formula & theory & result \\
\hline
doubly S-substituted Mo Σ3(110) twist grain boundary (loose and tight sites) & PET-MAD (a learned potential) & grain boundary segregation energy per defect -1.33 eV; GB energy -1.36 J/m²; grain boundary expansion 1.08 Å \\
Σ11(113) Cu GB with O inserted interstitially at position 1 & r2SCAN (on a learned potential's structure, mesh ang: 32) & grain boundary segregation energy per defect -0.59 eV \\
Σ5(210) grain boundary in copper with carbon segregated to interstitial site 1 & r2SCAN (on a learned potential's structure, mesh ang: 32) & grain boundary segregation energy per defect -0.8 eV \\
(10$\bar{1}$4) grain boundary in ruthenium doped interstitially with oxygen at position 1 & r2SCAN & grain boundary segregation energy per defect -2.55 eV; GB energy 0.36 J/m²; grain boundary expansion 0.466 Å \\
Σ = 5 (210) copper grain boundary with sulfur segregated to both interstitial void 1 and the spacious substitutional site & r2SCAN (on a learned potential's structure, coarse mesh) & grain boundary segregation energy per defect -1.44 eV \\